Calculated properties

Boltzmann equation in r2SCAN run on β-BiNbO4 finished: proportion of κL due to wave-like phonon tunnelling at 300 K (Boltzmann equation, r2SCAN) = 32.81 %, ratio of largest to smallest principal lattice thermal conductivity at 300 K from the phonon Boltzmann equation at the r²SCAN level = 1.22, r2SCAN phonon thermal conductivity κph in the direction of poorest heat conduction at 300 K = 1.69 W/(m·K), average relative linewidth ⟨Γ/ω⟩ at 300 K from the r2SCAN phonon Boltzmann equation = 4.24 %, orientation-averaged phonon thermal conductivity at 300 K from r²SCAN Boltzmann transport calculations = 1.87 W/(m·K)